When an antimony-for-nitrogen substitution (SbN) in hexagonal GaN (charge +2, spin 1, about C1 symmetry, nucleus: Ga with 3 N at 1.91 Å and 1 Sb at 2.55 Å, 2.55 Å from the atom with the most spin) is calculated with DD-PBE0 on HSE06 geometries (remark: the ground state is unsure), the C_Q(⁶⁹Ga) is 58.1 MHz and the Voronoi atomic spin population ρ is 0.071 electrons.